DFT results

We ran r2SCAN+rVV10 with HSE06 band edges on the Si3Ge (110) [diamond structure (100)]/SiO2 (001) [P43212] heterointerface and found that its hole barrier from Si3Ge into SiO2 is 4.08 eV and its electron barrier from SiO2 into Si3Ge is -2.69 eV.

We ran r2SCAN+rVV10 with HSE06 band edges on the ScNiSb (100)/SrTiO3 (100) heterointerface and found that its hole barrier from ScNiSb into SrTiO3 is 3.28 eV and its electron barrier from SrTiO3 into ScNiSb is 0.309 eV.

When the ThO2 (110)/IrP3 (110) heterointerface is calculated with r2SCAN+rVV10 with HSE06 band edges, the hole barrier from ThO2 into IrP3 is -3.96 eV and the electron barrier from IrP3 into ThO2 is 1.38 eV.

We ran r2SCAN+rVV10 with HSE06 band edges on the orthorhombic SrZrO3 (001)/AgInS2 (110) heterointerface and found that its hole barrier from SrZrO3 into AgInS2 is -1.86 eV and its electron barrier from AgInS2 into SrZrO3 is 1.99 eV.

We ran r2SCAN+rVV10 with HSE06 band edges on the NaBr (100)/La2O2Te (103) heterointerface, fit 2 and found that its hole barrier from NaBr into La2O2Te is -2.83 eV and its electron barrier from La2O2Te into NaBr is -0.113 eV.

When Fm-3m K2SnCl6(111) on Fd-3m Si(111) is calculated with r2SCAN+rVV10 with HSE06 band edges, the hole barrier from K2SnCl6 into Si is -1.20 eV and the electron barrier from Si into K2SnCl6 is 1.38 eV.

We ran r2SCAN+rVV10 with HSE06 band edges on P63/mmc MoSe2(0001) on P63mc ZnO(0001)A and found that its hole barrier from MoSe2 into ZnO is 0.334 eV and its electron barrier from ZnO into MoSe2 is -0.786 eV.

When the Mg3Sb2 (0001)/Sm2O2Se (01-11) heterointerface is calculated with r2SCAN+rVV10 with HSE06 band edges (remark: 4f levels left out), the hole barrier from Mg3Sb2 into Sm2O2Se is 1.89 eV and the electron barrier from Sm2O2Se into Mg3Sb2 is -0.563 eV.